MgBeSn2P4 in I-4 by r²SCAN+rVV10 -> computed E_g 1.45 eV